Computed values

| Formula | Case | Functional | Force pulling the WCl fragment back toward the surface at 16.15 fs [eV/Å] | Force pulling the WCl fragment back toward the surface at 33.79 fs [eV/Å] | Force pulling the WCl fragment back toward the surface at 53.72 fs [eV/Å] | Force pulling the WCl fragment back toward the surface at 76.16 fs [eV/Å] | Force pulling the WCl fragment back toward the surface at 101.92 fs [eV/Å] | Force pulling the WCl fragment back toward the surface at 136.14 fs [eV/Å] |
|---|---|---|---|---|---|---|---|---|
| initially bare W(110), then modified (added Cl: 7.1 per nm²) | recoil ejection of WCl from the surface, kick along the outward normal to the group WCl as a whole with ligands that it shared with its neighbours, which has 10 W-W, 1 W-Cl and 2 Cl-W bonds to the surface and whose W lies 1.93 Å below the highest atom, 0.85 nm² cell at 0 K, one trajectory after a recoil of 12.68 eV | r²SCAN molecular dynamics | 4.36 | 5.36 | 3.37 | 3.30 | 3.01 | 2.31 |